dissociation of adsorbed Rh(cyclo[C(CH2)CHCHCHCH]) into Rh* and cyclo[C(CH2)CHCHCHCH]* on Rh(111) was studied in harmonic transition-state theory on optB88-vdW//rev-vdW-DF2 (remark: the same calculation in rev-vdW-DF2 missed its lab check on barriers; an adsorbate's ring lies on the surface, and has nearly left its metal; the saddle has no imaginary mode on a rigid slab), where its log10 k_fwd (s⁻¹) at 200 °C equals 8.9, its log10 k_fwd (s⁻¹) at 300 °C equals 9.6 and its log10 k_fwd (s⁻¹) at 400 °C equals 10.1.